Computed values

* PbBaI (#166), [11-20] axis strained by +3%, remaining dimensions unchanged: HSE06+D3(BJ) calculated E_gap 0.0 eV